With r²SCAN, we obtain for Zr3Ir2Au3 [P-62m] a wavelength (dip in reflectance) of 540 nm and a reflectance (dip in reflectance) of 46 %. With r²SCAN, we obtain for YCuGa2 [R-3m] a wavelength (dip in reflectance) of 480 nm and a reflectance (dip in reflectance) of 38 %. With r²SCAN+rVV10, we obtain for Cs2AgInAt6 [Fm-3m] a wavelength (dip in reflectance) of 540 nm and a reflectance (dip in reflectance) of 14 %. With r²SCAN, we obtain for Y2Pd6B [Fm-3m] a wavelength (dip in reflectance) of 480 nm and a reflectance (dip in reflectance) of 45 %. With r²SCAN, we obtain for Mg2Ag7ZnSb2 [Cmmm] a wavelength (dip in reflectance) of 460 nm and a reflectance (dip in reflectance) of 51 %. With r²SCAN+U, we obtain for Sr4CrTa3O12 [Im-3m] a wavelength (dip in reflectance) of 670 nm and a reflectance (dip in reflectance) of 1 %. With r²SCAN, we obtain for Ca2LaAg2Sn2 [R-3m] a wavelength (dip in reflectance) of 420 nm and a reflectance (dip in reflectance) of 38 %. Calculations on SmMgIn [P-62m] with r²SCAN yield a wavelength (dip in reflectance) of 440 nm and a reflectance (dip in reflectance) of 50 %.